crystal	theory	remark	E_segr vs the solute in its ground-state site in bulk Ru (<0 = bound) [eV]
diffusion of S along the (10-11)[1-210] symmetric tilt GB in hcp Ru	DFT (PBEsol)	the same calculation in r2SCAN missed its lab check	-1.11